At the r2SCAN+rVV10 level, single Ta atom on unsupported 1H-phase MoS2 monolayer with a pore left by removing one Mo and its full shell of six S (remark: not checked against measurements; the empty opening is metastable; leaving the opening costs more) shows a barrier to pass through the sheet from where it lands of 0.89 eV.